NiAl (Pm-3m), Cu on Ni's site at the antiphase boundary on (112), with a shift of 1/2[11-1]
functional: RPBE on r2SCAN geometries
remark: not checked against measurements
ΔE_seg (site adjacent to the fault plane, nearest position, negative = segregation favored): -0.257 eV

InSb (F4̄3m, No. 216), H interstitial at the (111) ISF, net charge +1 e
functional: HSE06 on r2SCAN geometries
remark: not checked against measurements; the cell has little or no gap
minimum segregation energy over sites in the planar fault, for the side of the polar fault on which the defect has the lower energy, negative if bound to the fault: -0.035 eV

Si (Fd3̄m, No. 227), Se_Si at the ISF on the (111) plane, net charge 0 e
functional: PBEsol on rescaled r2SCAN geometries (VASP)
remark: not checked against measurements
ΔE_seg (site adjacent to the fault plane, nearest position, negative = segregation favored): -0.163 eV

Ru in place of one Sc atom 2.6 Å below the Sc-terminated ScSi(010) surface, axes c < a < b
functional: rev-vdW-DF2
remark: this method missed its lab check on pure metals; reference state: run without spin, though it may be magnetic
segregation energy E_seg with respect to the same type of site at a depth of 4.8 Å (negative if this site is favoured): 0.23 eV

GaP (F4̄3m, No. 216), Sn substituting for Ga at the (110) antiphase boundary, translated along the interface relative to the ideal geometry, total charge +1
functional: PBEsol on rescaled r2SCAN geometries (VASP)
remark: not checked against measurements
ΔE_seg (site adjacent to the fault plane, nearest position, negative = segregation favored): -0.287 eV

C (Fd-3m), Se on C's site at the coherent twin boundary on (111), charge 0
functional: HSE06 on r2SCAN geometries
remark: not checked against measurements; a lower structure may be missing
ΔE_seg (site adjacent to the fault plane, nearest position, negative = segregation favored): -0.429 eV

substitutional S on the Si site 3.1 Å below the Ni-terminated δ-Ni₂Si(100) surface, indexed with b < a < c
functional: r2SCAN+rVV10 on rescaled rev-vdW-DF2 geometries
remark: the same calculation in rev-vdW-DF2 missed its lab check on pure metals
segregation energy E_seg with respect to the same type of site at a depth of 3.5 Å (negative if this site is favoured): -0.07 eV

substitutional B at the Co site 0.2 Å below the Al/Co-terminated CoAl(110) surface
functional: rev-vdW-DF2
remark: this method missed its lab check on pure metals; reference state: run without spin, though it may be magnetic
segregation energy E_seg with respect to the same type of site at a depth of 4.1 Å (negative if this site is favoured): -1.39 eV

Ru (Fm3̄m, No. 225), Cd_Ru at the ISF on the (111) plane
functional: RPBE on rescaled r2SCAN geometries (VASP)
remark: not checked against measurements; the reference site may not be converged
ΔE_seg (site adjacent to the fault plane, nearest position, negative = segregation favored): 0.707 eV
E_seg at the most stable site near the fault, negative for binding: -0.093 eV

RuAl (Pm-3m), Ti on Al's site at the antiphase boundary on (110), with a shift of 1/2[1-11], after sliding sideways from the ideal structure
functional: PBEsol on r2SCAN geometries
remark: not checked against measurements
ΔE_seg (site adjacent to the fault plane, nearest position, negative = segregation favored): -0.045 eV

CdTe (F4̄3m, No. 216), H in an interstitial site at the coherent twin boundary with (111) twin plane, rotation twin, q = +1
functional: r2SCAN
remark: not checked against measurements
minimum segregation energy over sites in the planar fault, for the side of the polar fault on which the defect has the lower energy, negative if bound to the fault: -0.008 eV
dopant segregation energy at the most favorable site near the fault, taken from the side of the polar fault with the lower dopant energy, negative values meaning segregation is favored: -0.017 eV

Hf (P6₃/mmc, No. 194), titanium on a hafnium site at an I2-type (0001) stacking fault
functional: r2SCAN
remark: not checked against measurements
ΔE_seg (site adjacent to the fault plane, nearest position, negative = segregation favored): 0.023 eV
E_seg at the most stable site near the fault, negative for binding: -0.020 eV